First-principles data

Compound, Space group, Case, Functional, Remark, Result
monoclinic MoO₈V₃, #8, -, r2SCAN meta-GGA, -, computed electronic band gap 0.0 eV
orthorhombic N₂NbTa, #25, "-1% in-plane biaxial strain, (010)-oriented (hexagonal parent {11-20})", DFT (PBEsol), -, density of electronic states g(E) within roughly 0.4 eV on either side of the Fermi level 0.097 states/eV per atom
orthorhombic MoS₈W₃, #25, "neutral Li interstitial, pure-element reservoirs, 24-atom supercell", PBE+D3(BJ), -, formation energy -0.5 eV
Sr2Cl2BrI, R3m, "(11-20) surface, 9.6 Å film", DFT (PBE), -, average nearest-neighbor distance ⟨dNN⟩ 2.952 Å; film thickness (nucleus to nucleus) 9.264 Å; shortest interatomic distance 2.743 Å
NTi, -, "(112̄0) slab, ca. 7 Å thick", DFT (PBE), -, work function 3.9 eV
orthorhombic HfO₅Y₂, #63, "(001) face, t_film = 5.4 Å", SevenNet-0 (machine-learned potential), -, surface energy γ 1.3 J m-2
hexagonal Al₅Mo, #182, "(101̄0) face, t_film = 12.7 Å", r2SCAN meta-GGA, -, average nearest-neighbor distance ⟨dNN⟩ 2.680 Å; film thickness (nucleus to nucleus) 11.25 Å; shortest interatomic distance 2.585 Å
Si2GeSn, P3m1, "neutral Si-on-Ge antisite, 36-atom cell, from the pure elements", MACE-MPA-0 (machine-learned potential), -, formation energy 0.0 eV
orthorhombic NbS₈Ta₃, #25, "Cl atom occupying a S lattice site (site 1 of 4), substituted fraction x = 1/16", optB88-vdW, -, density of electronic states g(E) within roughly 0.4 eV on either side of the Fermi level 0.556 states/eV per atom
hexagonal Hf₆NiSb₂, #189, "Bi atom occupying a Sb lattice site, with 16.7% bismuth", DFT (PBEsol), -, density of electronic states g(E) within roughly 0.4 eV on either side of the Fermi level 0.624 states/eV per atom
tetragonal AlBN₂, #115, -, DFT-LDA, -, volume 8 Å³/atom
Mn2HgSn, Pmmm, "Zn substituting for Sn, 1 in 8", DFT-LDA, doubtful: it includes the strain energy of another functional's geometry, substitution energy -0.2 eV